DFT results

GeSi3C3Sn in P3m1, neutral tin vacancy (V_Sn) (site 1 of 2), 48-atom simulation cell / PBEsol (remark: doubtful: the cell isn't fully relaxed) / density of states within about 0.4 eV of the Fermi level 0.178 states/eV per atom